Computed values

SbBP2 (P3m1)
functional: vdW-DF-C09
calculated energy band gap: 0.00 eV